DD-r²SCANH with spin-orbit coupling gives cubic Ra₂AgReO₆ (Fm3̄m, #225) a calculated bandgap energy of 2.83 eV.

r²SCAN+rVV10 predicts that rhombohedral Zr₃Be₄As (R3̄m, #166) has a calculated bandgap energy of 0.00 eV.

r²SCAN predicts that monoclinic NiHfS₂ (P2₁/m, #11) has a calculated bandgap energy of 0.09 eV.

HSE gives hexagonal RhSCl (P6₃mc, #186) a calculated bandgap energy of 2.38 eV.

r²SCAN+D4 predicts that trigonal CdXe₂Br₂ (P3̄m1, #164) has a calculated bandgap energy of 3.85 eV.

HSE gives ZnGa₂O₄ spinel a calculated bandgap energy of 4.40 eV.

HSE predicts that monoclinic Ag₂SnTe₃ (Cc, #9) has a calculated bandgap energy of 0.40 eV. In the lab, Ag2SnTe3 (phase not stated) shows a band gap of 0.08 eV (electrical).

HSE gives tetragonal Tl₂ZnSe₄ (I4̄, #82) a calculated bandgap energy of 1.02 eV.

HSE gives orthorhombic Ba₂YInS₅ (Cmc2₁, #36) a calculated bandgap energy of 2.71 eV.

HSEsol predicts that Cs2AgBi (Cmme) has a calculated bandgap energy of 1.34 eV.

HSE predicts that hexagonal LuThTaO₆ (P6̄, #174) has a calculated bandgap energy of 3.50 eV.

optB86b-vdW gives tetragonal BPN₂F₂ (P4̄2₁m, #113) a calculated bandgap energy of 3.90 eV.